Calculations on NiAg2Mn2O6 in R3 (at a pressure of 2 GPa) with PBEsol yield an atomic volume of 10.9 A^3/atom.
With SevenNet-0+D3(BJ) (machine-learned potential), we obtain for C5H4F2OS2 in C2/c an atomic volume of 12.3 A^3/atom.
With r2SCAN, we obtain for Sn3S2Te in P-3m1 a calculated VBM–CBM gap of 0.00 eV.
Calculations on Pb2OF2 in P42/nmc (at the lattice parameters of Sn2OF2) with PBEsol yield a hole effective mass mh* harmonically averaged over directions of 1.670 m_0.
With HSE06, we obtain for Mg2Hg3S4Se in Imm2 an atomic volume of 25.3 A^3/atom.
Calculations on CaAsO3 in R-3 with r2SCAN+D3(BJ) yield an onset of the high-absorption region (α ≥ 10/μm) of 2.438 eV, a reflectance at 589 nm of 22.34 %, a n at 589 nm of 2.792, an extinction coefficient at 589 nm of 0.002, a n at 193 nm of 2.377 and an extinction coefficient at 193 nm of 0.613.
Calculations on Mg3YTe4 in Cmmm with PET-OMat-S (machine-learned potential) yield a formation energy of -0.93 eV per atom.
With PBEsol, we obtain for AlTe in Fm-3m a volumetric mass density of 5.309 g/cm³, a mean distance to the closest neighbouring atom of 2.891 Å, a unit-cell parameter a of 5.783 Å and a mean distance d_avg of the 6 nearest atoms from the Al site of 2.891 Å.
With PET-OMat-S (machine-learned potential), we obtain for PbSn2ZnS4 in P2/m a G_VRH of 16.44 GPa, a Young's modulus E in the Hill approximation of 44.80 GPa, an isotropic Poisson ratio (VRH) of 0.362, a polycrystalline longitudinal sound velocity of 3.676 km/s, a vt (polycrystal) of 1.708 km/s and a θD from elastic constants of 199.9 K.
Calculations on CaEuFe4Si4 in Cmmm (-3% biaxial strain in the (010) plane, other dimensions held) with HSE06 yield a magnetic moment per atom of 1.80 μB/atom.
Calculations on MgBeSnPbP4 in Aem2 with r2SCAN yield a formation energy of -0.20 eV per atom.
Calculations on Ag2Al in I4/mmm with r2SCAN yield an electronic density of states near the Fermi level (within about 0.2 eV) of 0.207 states/eV per atom and a ⟨vF⟩ of 12.77 10⁵ m/s.